First-principles data

PBEsol (partly with r²SCAN force constants) + T-matrix and Boltzmann transport gives Cl on O's site in α-Ga2O3 (R-3c) (charge +1, no free-carrier scattering, averaged over directions) (remark: the same calculation in r2SCAN missed its lab check on dopants that give free carriers; the defect's scattering is probably a little low) a n_defect for a 10% reduction in κ_L at room temperature of 1.1e+20 per cm³.

RPBE on rescaled r²SCAN geometries predicts that B bound to the Al vacancy in Ru-Al compound Ru2Al3 (#139) (most favorable of the nonequivalent Al sites, B surrounded by 4 Ru and 1 Al, counting the cost of creating the vacancy, B supplied by B2H6 with H2 evolution, Al chemical potential from its elemental phase) (remark: not checked against measurements) has a solution energy E_sol excluding zero-point energy of 1.29 eV and an E_sol incl. r2SCAN ZPE of 0.96 eV.

RPBE predicts that Al substituting for Ni at the coincidence interface of Si-terminated NiSi2(111) with O-terminated α-quartz SiO2(0001) (one solute atom per 0.88 nm², matched at 7:4 surface cells, rotated by 19.1°, SiO2 strained by 2.4% and 2.4%) (remark: not checked against measurements; an idealized interface, with no sites tried inside the SiO2; the partner has distorted) has a segregation energy at the most stable site, relative to a substitutional site in bulk NiSi2 (negative = favorable segregation) of -1.22 eV.

optB88-vdW//rev-vdW-DF2 gives splitting of chemisorbed Al(CH2CHCH2)I2 into adsorbed Al(CH2CHCH2)I and an iodine adatom on Al-terminated Ni2Al3(10-11) (remark: the same calculation in rev-vdW-DF2 missed its lab check) an intrinsic activation energy of the surface step, from the adsorbed reactant of 0.41 eV and an E_TS − E(gas-phase reactant) of -2.95 eV.

HSE gives As on Si's site next to S on Si's site in diamond cubic Si (Fd-3m) (charge 0, spin 1/2, about Cs symmetry, nucleus: Si with 1 S at 2.28 Å and 3 Si at 2.33 to 2.36 Å, 3.95 Å from the atom with the most spin) (remark: the cell is far too small for this state; the isotropic part lacks core polarization) a ²⁹Si HFC A_xx (principal value of smallest magnitude) of -15.4 MHz, a ²⁹Si hyperfine parameter A_2 (principal values ordered by magnitude) of -15.8 MHz and a largest-magnitude principal component of A(²⁹Si) of -38.9 MHz.

RPBE on r²SCAN geometries gives an interstitial gold atom in Ti2AlN (titanium aluminum nitride) (#194) (remark: not checked against measurements) an Au defect formation energy (reference: elemental bulk Au) of 1.48 eV.

r²SCAN+rVV10 gives a C atom (in C5H7O2; bonded to O and 2 C; one of 2 alike) of reacted acetylacetone (enol) (split into C5H7O2 (on Al) and H (on O)) on bare amorphous Al2O3 (coverage 0.90 per nm²) (remark: one small patch, and a learned potential made the glass; other products may be lower) a r(C-O) of 1.28 Å, a shortest C–C bond of 1.39 Å, a d_max(C–C) of 1.49 Å and a perpendicular height above the outermost heavy atom of the adsorbate-free substrate of 2.0 Å.

r²SCAN+rVV10 predicts that the reaction O-H* + TaF5 → O-TaF4* + HF (first ligand exchange) on hydroxylated monoclinic HfO2(-111), with 2.3 terminal OH and 2.3 bridging OH per nm² (simulation cell of area 1.31 nm²) has a theoretical thin-slab E_g including surface states prior to reaction of 4.84 eV and a theoretical E_gap (thin slab, incl. surface states, after reaction, any gas product removed) of 4.59 eV.

HISS gives P_Si at a Si dangling-bond site backed by three Si atoms near the Si(001)/HfSiO4 interface (depth 0.6 Å in the Si, lower (001) face against HfSiO4, interface 2) (remark: one site in one model; not checked against measurements) a passivation reaction energy (negative if exothermic) exchanging atoms with black P and Si (Fermi level at mid-gap of Si) of -1.45 eV.

GGA-PBEsol predicts that the band of the symmetric C-H stretch of CH3 bonded to Ga (one mode per cell) at the reacting site after the step AlMe2* → AlMe* + Me* (earlier: AlMe3 monomer dissociates at its bond to Me) on clean amorphous InGaZnO4 surface (simulation cell of 1.2 nm²) (remark: not checked against measurements; one small patch, and a learned potential made the glass; the product may have lower forms) has an IR intensity per cell with the field normal to the surface of 1.1 km/mol.

HSE06 at r²SCAN's lattice gives a hydrogen–yttrium defect pair (H_i–Y_La) in A-La2O3 (charge +1, C1 symmetry, local vibrational mode: the 3rd highest of 3, a bend or wag of H across its bond to O) a harmonic vibrational frequency of 701 cm^-1.

transition-state theory on r²SCAN+rVV10 gives the reaction Si-Si + NH3 → Si-NH2 + H-Si of one molecule with one Si-Si bond in Si40O70 model of amorphous SiOₓ with x = 1.75 (one site selected for a low-lying transition state, d(Si–Si) = 2.37 Å, attacked Si with 2 O and 2 Si neighbors, leaving Si with 3 O and 1 Si, ∠ at the latter = 103°, 112° and 117° from this bond) (remark: not checked against measurements; the glass is a bond-switching model; other bonds change too; may be several orders of magnitude too high; no tunnelling or back reaction) a base-10 logarithm of the unimolecular rate constant in s⁻¹ for reaction of the pre-reactive complex at 25 °C of -27.3 and a log10 per-bond rate (s⁻¹, equilibrated with 1 bar of gas, 25 °C) of -29.3.